* gaseous CoH(iPr-amd), name: (N,N'-diisopropylacetamidinato)hydridocobalt: binary-encounter-Bethe (BEB) theory on Hartree-Fock orbitals with an ωB97M-V threshold (remark: not checked against measurements; its ionization threshold is unsure) total electron-impact ionization cross section Q_ion(50 eV) 24.4 Å², total electron-impact ionization cross section Q_ion(70 eV) 26.5 Å², total electron-impact ionization cross section Q_ion(100 eV) 26.3 Å², total electron-impact ionization cross section Q_ion(200 eV) 21.6 Å², total electron-impact ionization cross section Q_ion(500 eV) 13.1 Å², total electron-impact ionization cross section Q_ion(1000 eV) 8.08 Å²
* Al8SbAs7 (F-43m), interstitial F, an ordered alloy: r²SCAN with HSE06 band edges (remark: a lower state may be missing; a further charge may be stable) most positive stable charge 1 e, lowest thermodynamically stable charge state -1 e
* Al (Fm-3m), adsorbed F* on the (111) facet, unreconstructed, with the B step (close-packed, with a triangular microfacet), on the vicinal (332) surface with terraces 13.1 Å wide, one F per 8.5 Å of step, with F at the step, bonded to 2 Al of the step's edge: GGA-PBEsol (remark: converged only to about 0.04 eV) work function minus that of the bare surface 0.02 eV
* hydroxylated α-cristobalite SiO2(101) (single silanols, 4.9 OH/nm²), reaction O-H* + Ta(NtBu)(NEtMe)3 → O-Ta(NtBu)(NEtMe)2* + HNEtMe (first ligand exchange), 1.63 nm² cell: rev-vdW-DF2//r²SCAN+rVV10 (remark: not checked against measurements) initial-state adsorption energy ΔE_ads (negative if energetically favourable) -1.12 eV, reaction energy from separated reactants to separated products -1.35 eV, reaction energy at the best site found, after byproduct desorption and relative to the separated reactants -1.56 eV, net energy change for adsorption plus surface reaction, starting from separated reactants and excluding product desorption -1.73 eV, ΔE for desorption of the volatile product 0.38 eV
* 4H-SiC (P63mc), magnesium at the silicon position complexed with fluorine at an interstitial site, 4H polytype, charge 0, spin 1/2, on the quasi-cubic site of Si, about Cs symmetry, nucleus: Si with 4 C at 1.86 to 1.93 Å and 1 Mg at 2.64 Å, 1.86 Å from the atom with the most spin: r²SCAN on HSE06 geometries (remark: the isotropic part lacks core polarization) ²⁹Si Fermi contact term 26.3 MHz, ²⁹Si anisotropic HFCC A_aniso (A∥ = A_iso + 2A_aniso) -1.13 MHz
* amorphous In-Zn mixed oxide with a molar In-to-Zn ratio of 1:3, random atom, defect-free: LAK ΔSCF on r²SCAN geometries (remark: not checked against measurements; a learned potential made the glass) ΔE_B(Zn 2p) relative to the Zn average in the defect-free film (mean of the 10 sites coordinated to 4 O) -0.05 eV, ΔE_B(Zn 2p) relative to the Zn average in the defect-free film (mean of the 4 sites coordinated to 5 O) 0.04 eV
* non-crystalline InGaZnO4, In atom (neighbours O at 2.08, 2.12, 2.23, 2.33 and 2.35 Å; nearest metal Ga at 2.83 Å; 3.31 Å from the defect) with the most spin in its sphere at an O vacancy holding one H (charge 0; as H on metal; the missing O was bonded to 1 In, 2 Ga and 1 Zn; nearest metals Ga at 1.8 Å, Zn at 2.1 Å, In at 2.3 Å, Ga at 2.4 Å and In at 3.3 Å): r²SCAN (remark: not checked against measurements; a learned potential made the glass; it may ionize in a larger cell; this method's Ga and In couplings were 30 to 70% too small in two measured radicals; the isotropic part lacks core polarization; this form is never the stable one in HSE06) isotropic ¹¹⁵In HFCC 3241 MHz, smallest-magnitude principal value of the ¹¹⁵In hyperfine tensor 3182 MHz, ¹¹⁵In A-tensor principal value (middle by absolute value) 3186 MHz, principal ¹¹⁵In hyperfine coupling constant of greatest magnitude 3354 MHz
* elementary step Ru(acac)2(CO)2(ads) → Ru(CH3C(O)CHC(CH2)O)(acac)(CO)2(ads) + H(ads) on NH-precovered Ru(10-15) (5.9 NH/nm²), 1.69 nm² cell, acac: acetylacetonate: harmonic transition-state theory on optB88-vdW//rev-vdW-DF2 (remark: the same calculation in rev-vdW-DF2 missed its lab check on clean surfaces' barriers; the search may have missed a lower arrangement of the layer; may be too fast, as any rise to the separated fragments isn't counted) log10 of the forward rate constant in s⁻¹ at 200 °C 4.9, log10 of the forward rate constant in s⁻¹ at 300 °C 6.2, log10 of the forward rate constant in s⁻¹ at 400 °C 7.2, log10(s_r) at 300 °C, with s_r the reactive sticking coefficient without blocking by the layer 0.0